Simulation summary

| compound | space group | system | functional | remark | surface energy [J/m²] | experiment |
|---|---|---|---|---|---|---|
| PdNiGeSi | Pmn2$_1$, No. 31 | (100) surface, t$_{film}$ = 6.7 Å | r2SCAN | - | 1.41 | - |
| niobium arsenide (NbAs) | I4$_1$md, No. 109 | (100) surface, t$_{film}$ = 3.5 Å | PET-OMat-S (machine-learned potential) | - | 1.70 | - |
| CrGeTe$_2$ | Pnnm, No. 58 | (001) surface, t$_{film}$ = 8.1 Å | PBE | doubtful: it includes the strain energy of another functional's geometry | 0.34 | - |
| C$_2$Si | P3m1, No. 156 | (11$\bar{2}$0) surface, t$_{film}$ = 7.4 Å | non-SCC DFTB (tight binding) | - | 2.11 | - |
| AlBAs2 | C2/m | (110) surface, 10.5 Å film | LDA | doubtful: it includes the strain energy of another functional's geometry | 1.15 | - |
| Li3As | Pm-3m | (111) surface, 6.8 Å film | MACE-MPA-0 (machine-learned potential) | - | 0.45 | - |
| TiNbO4 | Cmmm | (100) surface, 13.2 Å film | vdW-DF-cx | - | 0.96 | - |
| TaNbN$_2$ | P$\bar{6}$m2, No. 187 | (11$\bar{2}$0) surface, t$_{film}$ = 5.9 Å | PET-OMAD-S (machine-learned potential) | - | 2.53 | - |
| TiRuO$_4$ | P$\bar{4}$2$_1$m, No. 113 | (100) surface, t$_{film}$ = 9.3 Å | MACE-MPA-0 (machine-learned potential) | - | 0.92 | - |
| wurtzite-derived β-copper gallium oxide | - | (100) surface, t$_{film}$ = 8.0 Å | MACE-MPA-0 (machine-learned potential) | - | 0.64 | - |
| CdZnTe$_2$ | P3m1, No. 156 | (11$\bar{2}$0) surface, t$_{film}$ = 6.6 Å | r2SCAN | - | 0.25 | - |
| 4H-zinc selenide | - | (10$\bar{1}$0) surface, t$_{film}$ = 3.5 Å | r2SCAN | - | 0.33 | ZnSe (F-43m): surface energy = 0.6 J/m² ((110) face, fracture energy, fracture experiments) |
| YAlSi | Cmcm, No. 63 | (110) surface, t$_{film}$ = 14.8 Å | PET-MAD-S 1.6 (machine-learned potential) | - | 1.54 | - |
| distrontium cuprate (Sr$_2$CuO$_3$) | Immm, No. 71 | (001) surface, t$_{film}$ = 6.4 Å | MACE-MPA-0 (machine-learned potential) | - | 0.52 | - |
| cadmium metastannate (CdSnO$_3$) | C2/m, No. 12 | (001) surface, t$_{film}$ = 14.4 Å | PBEsol | doubtful: it includes the strain energy of another functional's geometry | 0.99 | - |
| HfCo2Si | P4/mmm | (110) surface, 7.9 Å film | PBEsol | - | 1.82 | - |
| face-centered cubic titanium | - | (110) surface, t$_{film}$ = 14.3 Å | r2SCAN | doubtful: it includes the strain energy of another functional's geometry | 1.99 | Ti (phase not stated): mean surface energy = 1.7 J/m² (high temperature, printed temperature unit doubtful) |
| aluminum sulfide (Al$_2$S$_3$) | R$\bar{3}$c, No. 167 | (0001) surface, t$_{film}$ = 10.9 Å | WC | doubtful: it includes the strain energy of another functional's geometry | 0.27 | - |
| Ru$_5$Si$_3$ | Pbam, No. 55 | (100) surface, t$_{film}$ = 5.2 Å | PET-OMat-S (machine-learned potential) | - | 2.41 | - |
| Si$_2$P$_2$S | Cmc2$_1$, No. 36 | (010) surface, t$_{film}$ = 9.4 Å | SevenNet-0 (machine-learned potential) | - | 0.51 | - |
| YRu$_2$Si$_2$ | I4/mmm, No. 139 | (100) surface, t$_{film}$ = 6.2 Å | r2SCAN | - | 2.39 | - |
| CsSi | Cmcm | (001) surface, 5.8 Å film | AM05 | doubtful: it includes the strain energy of another functional's geometry | 0.30 | - |
| stishovite (silica) | - | (100) surface, t$_{film}$ = 10.6 Å | LDA | - | 1.74 | SiO2 (phase not stated): mean surface energy = 0.3 J/m² |
| V2WGe6 | C222 | (001) surface, 13.3 Å film | PET-OMAD-S (machine-learned potential) | - | 1.39 | - |